First-principles data

With PET-OMat-S (machine-learned potential), we obtain for Cu2CrInO4 [C2/m] (remark: not the ground state) a Debye temperature from elastic constants of 357.2 K.

With DFT (LDA), we obtain for hexagonal Sc₃ZnGa₃Ge₂ (scandium zinc gallium germanide) [P-62m] (remark: doubtful: it includes the strain energy of another functional's geometry) a formation energy per atom of -0.61 eV/atom.

Calculations on trigonal CGe₃Si₈ [P3m1] with PET-OMAD-S (machine-learned potential) yield an average volume per atom of 18.9 Å^3/atom.

Calculations on monoclinic Pb₃Ge₃S₂Se₂Te₂ [Cm] (cell parameters taken from Sn₃Ge₃S₂Se₂Te₂) with DFT-PBEsol yield a frequency of the lowest Γ-point optical mode (negative values denote imaginary frequencies) of -54.96 cm-1.

Calculations on tetragonal CaCs₂H₂F₂ [I4/mmm] with PET-MAD-S 1.6+D3(BJ) (machine-learned potential) (remark: without LO-TO splitting) yield a highest phonon wavenumber at q = 0 (without LO–TO splitting) of 963 cm-1.

Calculations on RbK5P2 [P3m1] (+1.5% biaxial strain in the (0001) plane, other dimensions held) with DFT (LDA) yield a calculated smallest direct gap of 0.302 eV.

Calculations on wurtz-kesterite ZnCu₂SiS₄ (-1.5% equibiaxial strain in (001)) with DFT-HSE06 yield a calculated smallest direct gap of 3.135 eV. In experiments on unstrained ZnCu2SiS4 (wurtz-stannite, Pmn21), the smallest direct gap is 3.32 eV (300 K).

With DFT-PBEsol, we obtain for tetragonal Al₂Ru intermetallic [P4/mmm] a density of states within about 0.2 eV of the Fermi energy of 0.190 states/eV per atom, a Hill-averaged shear modulus G_H of 101.8 GPa, a VRH Young's modulus of 254.0 GPa, a ν (Hill average) of 0.248, an aggregate compressional wave velocity V_P of 6.992 km/s and a S-wave velocity of the polycrystalline material of 4.050 km/s.

With WC, we obtain for rhombohedral ordered LiCd₀.₅Zn₀.₅As [R3m] (remark: doubtful: the gap is so narrow that the bands may be crossed or inverted) a calculated band-gap energy of 0.09 eV.

Calculations on monoclinic AgAu₅Zn₄ intermetallic [C2/m] with DFT-PBEsol yield a bulk modulus B_0 of 140 GPa.

With B1WC, we obtain for Ca3Sb2S4Te2 [R-3m] (+1.5% biaxial strain in the (0001) plane) a calculated smallest direct gap of 1.512 eV.

Calculations on monoclinic LiAg₂La₃O₆ (lithium silver lanthanum oxide) [C2/m] with DSH yield a calculated smallest direct gap of 5.416 eV.